First-principles data

1,3-cyclohexadiene adsorbed on Ir(111) precovered with 2.9 PF₃ per nm², 1.03 nm² cell, chd: 1,3-cyclohexadiene by rev-vdW-DF2 -> net Bader charge on the adsorbate -0.03 e, work function change on adsorption -0.65 eV, highest harmonic wavenumber of the adsorbate 3066 cm-1
all-amorphous HfO₂-on-InGaZnO₄ stack, Ga atom (bonded to 4 O at 1.79 to 1.92 Å; 2.7 Å from the defect's centre; 6.8 Å into the amorphous InGaZnO4 from the interface) at an O vacancy (charge +2; 6.3 Å into the amorphous InGaZnO4 from the interface) in a stack by HSE06 ΔSCF (remark: atoms' shifts narrowly missed their lab check; one small model of the interface; includes a wider rearrangement of the stack; atoms move off their sites) -> core-level Ga 2p binding-energy shift (relative to the mean line inside the amorphous InGaZnO4 without the defect) 0.25 eV